Q: What does rev-vdW-DF2 give for adsorbed RuO₄ on Al-terminated RuAl(100) carrying 22.3 pre-adsorbed Ru per nm² (1.07 nm² of surface per periodic cell) (remark: this method missed its lab check on clean surfaces; the program warned about an electronic state; it may split as it lands; the surface itself rearranges; the layer is metastable)?
A: The ΔE_ads relative to the clean surface (positive = weaker adsorption) is -0.58 eV.